{"compound": "W4AlSe8", "space_group": "F-43m", "system": "(001) surface, 10.1 Å film", "method": "HSE03", "density of states within about 0.2 eV of the Fermi level [states/eV per atom]": 0.341}
{"compound": "Ba2Pt3", "space_group": "Cmce", "system": "(110) face, 7.3 Å film", "method": "hybrid DFT (HSE06)", "density of states within about 0.2 eV of the Fermi level [states/eV per atom]": 0.351}
{"compound": "Ti4BiN2S", "space_group": "P-6m2", "method": "WC", "density of states within about 0.2 eV of the Fermi level [states/eV per atom]": 0.518}
{"compound": "Pt2PdNi6", "space_group": "P42/mnm", "system": "(100) surface, 3.8 Å film", "method": "DFT (r2SCAN)", "density of states within about 0.2 eV of the Fermi level [states/eV per atom]": 0.811, "spin polarisation near the Fermi level [%]": -56.16, "largest spin moment on one atom [μB]": 1.132}
{"compound": "Ta2WGe6", "space_group": "C222", "system": "(001) surface, 13.4 Å film", "method": "SCAN+rVV10", "density of states within about 0.2 eV of the Fermi level [states/eV per atom]": 0.542}
{"compound": "Ca2LaZn3", "space_group": "P4/mmm", "system": "(110) face, 10.2 Å film", "method": "r²SCAN+SOC", "density of states within about 0.2 eV of the Fermi level [states/eV per atom]": 0.858}
{"compound": "TaAs", "space_group": "P63/mmc", "method": "DFT-LDA", "density of states within about 0.2 eV of the Fermi level [states/eV per atom]": 0.337, "mean Fermi velocity [10⁵ m/s]": 3.681}
{"compound": "CoCuAl5", "space_group": "R3m", "system": "(11-20) face, 5.6 Å film", "method": "optPBE-vdW", "density of states within about 0.2 eV of the Fermi level [states/eV per atom]": 0.572, "spin polarisation near the Fermi level [%]": -13.85, "largest spin moment on one atom [μB]": 1.273}
{"compound": "MgNiP", "space_group": "P4/nmm", "system": "(100) face, 11.3 Å film", "method": "DFT-LDA", "density of states within about 0.2 eV of the Fermi level [states/eV per atom]": 0.584}
{"compound": "Sr2Cu", "space_group": "I4/mmm", "system": "(110) face, 8.0 Å film", "method": "DFT-LDA", "density of states within about 0.2 eV of the Fermi level [states/eV per atom]": 1.076}
{"compound": "Sc3Hf2NbN6", "space_group": "C2/m", "system": "(010) face, 9.4 Å film", "method": "hybrid DFT (HSE06)", "density of states within about 0.2 eV of the Fermi level [states/eV per atom]": 0.459}
{"compound": "Ba3CrN3", "space_group": "P63/m", "system": "(0001) surface, 13.5 Å film", "method": "DFT (r2SCAN)", "density of states within about 0.2 eV of the Fermi level [states/eV per atom]": 0.226}